Crystal & Space group & System & Theory & Remark & Result \\
\hline
Al & Fm3̄m, cubic & substitutional-interstitial Si-N pair (Si on the Al site), 108-site supercell, pair distance 1.78 Å, no shared host neighbors, N coordinated to 3 Al & PBEsol on rescaled r²SCAN geometries & not checked against measurements; takes r2SCAN's k-mesh correction, which is too large for this functional & binding energy (positive for attraction) -0.086 eV \\
Cu & Fm3̄m, cubic & stretched equally in all directions within (111), thickness unconstrained & RPBE & - & average in-plane true stress at 0.8% biaxial strain 1.79 GPa; average in-plane true stress at 2% biaxial strain 4.15 GPa; average in-plane true stress at 4% biaxial strain 7.20 GPa; average in-plane true stress at 6% biaxial strain 9.35 GPa; average in-plane true stress at 8% biaxial strain 10.9 GPa; average in-plane true stress at 10% biaxial strain 11.9 GPa \\
O vacancy near the interface of monoclinic HfO₂(001) on amorphous SiO₂ & - & site 0.8 Å inside monoclinic HfO₂, counted from interface 2, coordinated to 2 Hf & HSE06 hybrid DFT & one site in one model; this method missed its lab check & vertical level above the valence band of monoclinic HfO₂, charge +2 to +1 4.82 eV; ionic relaxation energy in charge state +1 after a vertical transition from charge state +2 1.17 eV; vertical level above the valence band of monoclinic HfO₂, charge +1 to +2 2.24 eV; ionic relaxation energy in charge state +2 after a vertical transition from charge state +1 1.41 eV; configuration coordinate displacement ΔQ for the +2/+1 transition 4.9 amu^½ Å \\
Ni₂CaSi₂ & I4/mmm, tetragonal & - & r²SCAN + SOC & not checked against measurements & ρ₀λ product along a (constant mean free path approximation) 8.80 ×10⁻¹⁶ Ω m²; ρ₀λ product along c (constant mean free path approximation) 11.4 ×10⁻¹⁶ Ω m²; direction-averaged ρ₀λ product (constant mean free path approximation) 9.52 ×10⁻¹⁶ Ω m² \\